Within HSE (25% exact exchange in Si, 33% in Ge) defect energies in mass action, 900 °C-grown Ge with 10^20.06/cm³ Ga doping (remark: an upper limit) is found to have a log₁₀(compensating charge density/cm⁻³) of 12.
10^20.6 cm⁻³ Ta-doped WS2 from growth at 900 °C and anion share 0.6 was studied in VASP (PBEsol with hybrid band edges) (remark: an upper limit), where its log₁₀(compensating charge density/cm⁻³) equals 12.
WSe2, doped with 10^20.7 cm⁻³ Nb, grown at 650 °C with anion share 0.3 was studied in VASP (PBEsol) (remark: an upper limit), where its log₁₀(compensating charge density/cm⁻³) equals 12.
10^15 cm⁻³ N-doped Cu2O from growth at 670 °C and anion share 0.4 was studied in our DFT code (r²SCAN), where its log₁₀(compensating charge density/cm⁻³) equals 14.43.
SnS, doped with 10^18.32 cm⁻³ Li, grown at 350 °C with anion share 1 and 10^−2 bar of hydrogen, annealed at 250 °C was studied in our DFT code (r²SCAN) (remark: hydrogen from H2 or its compound with the anion, whichever gives it the lower chemical potential; an upper limit), where its log₁₀(compensating charge density/cm⁻³) equals 12.